First-principles data

ReSTe(001) surface (F-43m), slab thickness = 15.1 Å
functional: DFT-r2SCAN
remark: doubtful: it includes the strain energy of another functional's geometry
γ_surf: 0.5 J/m2

yttrium lutetium oxide YLuO3 (P6_3/mmc), (11-20) facet, slab thickness = 7.3 Å
functional: AM05
remark: doubtful: it includes the strain energy of another functional's geometry
γ_surf: 1.2 J/m2